Compound & Symmetry & Theory & Computed onset above band gap [eV] & Onset of direct absorption at 10 per μm [eV] & Direct absorption at 589 nm [per μm] & Efficiency of an ideal solar cell 0.5 μm thick by direct absorption [%] \\
\hline
Rb2U3MoO12 & C2/m & r²SCAN+U shifted to the HSE06 gap & 0.46 & 3.37 & 3.5 & 20.0 \\
rhombohedral Mg3Ga2Se6 & No. 146 & r²SCAN+rVV10 shifted to the HSE06 gap & 0.28 & 3.63 & 0.00 & 10.7 \\
FrLiCdTe2 & I-4m2 & r²SCAN+rVV10 shifted to the HSE06 gap & 0.04 & 3.17 & 0.00 & 15.8 \\
monoclinic MnV(PO4)2 & No. 11 & r²SCAN+U shifted to the HSE06 gap & 0.20 & 1.79 & 17 & 26.2 \\